r2SCAN meta-GGA run on yttrium uranium oxide YUO4 (Fddd, orthorhombic) finished: bulk modulus = 175 GPa
r2SCAN meta-GGA run on LiSr3AlAs2Se2 (P2/m, monoclinic) finished: bulk modulus = 48 GPa